DFT results

aqueous-phase rupture of the Si–O linkage in Si(OH)F₂-OSi(OH)₃, a cluster mimicking SiO₂, by a pair of HF molecules, reactants plus 3 explicit H2O, preformed etchant complex conc. 1 M, associative mechanism | ωB97M-V/SMD//B3LYP-D4 (remark: this method missed its lab check) | Gibbs energy of the third intermediate relative to the separated reactants (adduct, 25 °C) -5.4 kJ/mol | Gibbs energy of the fourth intermediate relative to the separated reactants (adduct, 25 °C) -18.3 kJ/mol | Gibbs energy of the fifth transition state relative to the separated reactants (Si-O breaks, 25 °C) 4.5 kJ/mol | Gibbs energy of the product complex relative to the separated reactants (25 °C) -7.7 kJ/mol
the aqueous cleavage of the Si-O bond of Si(NH2)2(OH)-OSiH3 (a cluster model of silicon oxynitride) by F⁻ with NH4⁺, 3 further explicit waters, etchant at 1 mol/L, its parts already together, associative path | r2SCAN-D4/SMD//B3LYP-D4 (remark: this method missed its lab check) | Gibbs energy of the third intermediate relative to the separated reactants (adduct, 25 °C) -35.9 kJ/mol | Gibbs energy of the fourth transition state relative to the separated reactants (Si-O breaks, 25 °C) 24.1 kJ/mol | Gibbs energy of the product complex relative to the separated reactants (25 °C) -7.7 kJ/mol